| Formula | System | Theory | Shortest bond from adsorbate Br to surface Co [Å] |
|---|---|---|---|
| atomic Br adsorbed on bare CoSi2(111), ending in a Si-Co-Si trilayer | coverage 0.91 per nm² | rev-vdW-DF2 | 2.53 |